Simulation summary

We ran r2SCAN on HSE06 geometries on the complex formed by carbon incorporated on the oxygen sublattice and lutetium incorporated on the hafnium sublattice in monoclinic HfO2 (charge +2, spin 1/2, on the O site with 3 Hf at a mean 2.08 Å, about C1 symmetry, nucleus: Hf with 6 O at 2.06 to 2.22 Å and 1 C at 2.30 Å, 2.3 Å from the atom with the most spin) (remark: the isotropic part lacks core polarization) and found that its isotropic component of the ¹⁷⁷Hf hyperfine tensor is 36.4 MHz and its dipolar ¹⁷⁷Hf hyperfine coupling constant T (A∥ = a_iso + 2T) is 11.2 MHz.